Simulation summary

Compound & Space group & System & Functional & Remark & Result \\
\hline
zinc-blende GaP & F-43m & O on P's site, charge 0, spin 1/2, about C3v symmetry, nucleus: P with 4 Ga at 2.35 to 2.39 Å, 4.42 Å from the atom with the most spin, mean of 6 alike & PBEsol on HSE06 geometries & the isotropic part lacks core polarization; in a test radical the isotropic part was over 25% off the all-electron value & isotropic ³¹P hyperfine coupling a 4.74 MHz; axial ³¹P hyperfine coupling b (A∥ = a + 2b) 2.58 MHz \\
gas-phase abstraction Ir(EtCp)(chd) + OH → Ir(cyclo[C(CH2CH2)CHCHCHCH])(chd) + H2O & - & chd: 1,3-cyclohexadiene & PW6B95-D3(BJ)//ωB97X-D3(BJ) & the same calculation in ωB97M-V missed its lab check on transition metals' reaction enthalpies & reaction enthalpy at 298 K -66.3 kJ/mol \\